First-principles data

- bare Mo(110) versus amorphous SiO2 with 4.1 OH per nm², initial uptake of MoCl5 after the inhibitor pentanenitrile (100 Pa; a layer with a one-molecule gap in each cell wherever it stays), precursor at 10 Pa: transition-state theory on rev-vdW-DF2//r2SCAN+rVV10 (no better than guessing on published processes) (remark: this method missed its lab check on sticking probabilities; first steps on ideal surfaces, not a film's selectivity; one patch of a glass that a learned potential made; the slab has a lower form; this approach missed its lab check on selectivity; uptake on Mo(110) may be too high; uptake on SiO2 may be too low) log10 of the Mo(110)/SiO<sub>2</sub> uptake rate ratio at 250 °C 2.0, log10 of the Mo(110)/SiO<sub>2</sub> uptake rate ratio at 400 °C 2.5, log10 of the Mo(110)/SiO<sub>2</sub> uptake rate ratio at 550 °C 2.8